{"formula": "Sc5Si3N", "sg": "P63/mcm", "xc": "r2SCAN", "net moment [μB per atom]": 0.00}